Computed values

formula; symmetry; system; method; remark; result
MgCdGe2P4; I-4; -; r²SCAN+rVV10; -; ΔEf -0.27 eV per atom
ordered Ga0.5Al0.5Sb; R3m; -; r²SCAN+rVV10; -; energy cost of the most favourable interchange of two atoms of different species 0.00 eV
As4BeCdSi2; I-4; arsenic-site germanium (Ge_As); derived from HSE06, and from the study of a defect (r²SCAN, against HSE06's band edges); -; E_f(ionized Ge, EF = E_VBM) 1.61 eV
Cu2MgSSe3Si; Cm; -; HSE06; -; "computed direct gap Eg^dir 2.22 eV; density 4.36 g/cm3; energy relative to the most stable decomposition products 7 meV per atom"
KMgSb; P4/nmm; -; PBEsol; -; "density 3.28 g/cm3; energy relative to the most stable decomposition products -119 meV per atom"
NaCuHf2Se5; Cmcm; (010) surface; r2SCAN; -; γ_surf 0.17 J/m2
Ba3O6Y2; I4/mmm; -; r2SCAN; or more; "largest principal value of the conduction-band effective mass tensor 50 m_0; hole effective mass in the heaviest direction 50 m_0"
Al2Cu9La3; Immm; -; r2SCAN; -; atomic volume 17.6 Å³ per atom
δ-AuSn; P63/mmc; (10-10) surface; the study of adsorption in HSE06 (starting from r²SCAN's structures); -; "E_ads of OH (HSE06) 0.05 eV; energy of oxygen adsorption with the Heyd–Scuseria–Ernzerhof (HSE06) functional 1.27 eV; difference in adsorption energy (O minus OH) at the HSE06 level 1.23 eV"
Sc2GeN; P63/mmc; interstitial Zn; r2SCAN; -; "single-atom zinc binding energy in the host -0.97 eV; voltage for inserting one zinc atom -0.48 V; relaxation volume of one Zn interstitial 16.1 Å^3; Δμ_tot of the cell upon incorporation of a single Zn atom 0.00 μB"
InAl3P4; P-43m; -; HSE06 with spin-orbit coupling; -; "valley splitting Δv of the valence band edge at the HSE06 level 0.000 meV; difference between the minimum direct gap and the fundamental gap (HSE06+SOC) 0.00 eV"
As16Be7MgSn8; I-4; -; r²SCANh; -; "density 5.11 g/cm3; energy relative to the most stable decomposition products 14 meV per atom"
ordered In1.5Al0.5O3; R-3; -; r2SCAN; -; "single-particle level of the hole polaron measured from the VBM 1.03 eV; energy gain upon hole self-trapping 0.357 eV"
Hf3ScSi4(012) slab; Pm; -; RPBE; -; "RPBE ΔE_ads(*H) -0.137 eV; CO adsorption energy (RPBE) -1.03 eV; RPBE adsorption energy of H relative to that of CO 0.89 eV"
BLaMoO6; P21/c; -; r2SCAN; -; "shear modulus 37 GPa; Young's modulus 100 GPa"
B2C18F12O4; C2/c; -; HSE06; -; computed direct gap Eg^dir 3.78 eV
ZrRh3B; Pm-3m; -; r²SCAN+rVV10; -; ΔEf -0.79 eV per atom
ErFe9Zr2(10-11) slab; R-3m; -; r2SCAN; -; γ_surf 2.30 J/m2
GeSiTe3; P21/c; -; r2SCAN; -; "density 4.41 g/cm3; energy relative to the most stable decomposition products 60 meV per atom; crystal binding energy relative to isolated atoms 3.10 eV per atom"
Hf2N3Na; P-3m1; -; r2SCAN; -; "density 9.28 g/cm3; energy relative to the most stable decomposition products -146 meV per atom; crystal binding energy relative to isolated atoms 6.36 eV per atom"
SiTaTi; Fmmm; -; r2SCAN; -; computed energy gap 0.00 eV
Td-NbIrTe4; Pmn21; -; r²SCAN+rVV10; -; "density 8.28 g/cm3; energy relative to the most stable decomposition products -25 meV per atom; crystal binding energy relative to isolated atoms 4.53 eV per atom; Fermi-level density of states 0.17 per eV per atom"
AlTaO4; C2/m; (40-1) surface; r²SCAN+rVV10; -; γ_surf 1.14 J/m2
corundum-type Mg4Ta2O9; P-3c1; -; HSE06; -; "computed direct gap Eg^dir 6.03 eV; computed electronic band gap Eg with SOC included 5.97 eV; density 6.20 g/cm3; energy relative to the most stable decomposition products -28 meV per atom"